Simulation summary

Crystal, Space group, Case, Functional, Energy liberated on incorporation of H₂O [eV per molecule], First-step gravimetric H₂O capacity [%], Energy liberated on incorporation of O₂ [eV per molecule], First-step gravimetric O₂ capacity [%]
Pd₆Sn₂Ge, "P6̄2m, no. 189", "species: H2O O2, start: crystal", r²SCAN, 0.64, 0.00, 4.72, 2.2